We ran DFT-LDA on SnNiSeS$_{2}$ (space group C2/m, No. 12) and found that its electron effective mass is 0.35 m₀.
When kesterite ZnAg$_{2}$GeSe$_{4}$ is calculated with PBEsol+D3(BJ), the formation enthalpy is -0.2 eV per atom.
When tetragonal hafnium dioxide (+3% biaxial strain in the (110) plane, other dimensions held) is calculated with PET-OMAD-S (machine-learned potential), the energy difference ΔE with respect to the unstrained lattice is 25.06 meV/atom and the mean biaxial stress (tension positive) is 11.45 GPa.
We ran GFN1-xTB (tight binding) on ordered Sn$_{0.5}$Ge$_{0.5}$ (space group C2/m, No. 12) (at 2 GPa) (remark: without LO-TO splitting) and found that its maximum zone-center phonon frequency (no LO-TO splitting) is 280 cm^-1.